CuRhYSi2 in I-4m2 | HSE06 | volume 16.0 Å³/atom
MgNiCu in Imma | r²SCAN | λ 0.187 | electron mean free path (EMFP) at room temperature 13.23 nm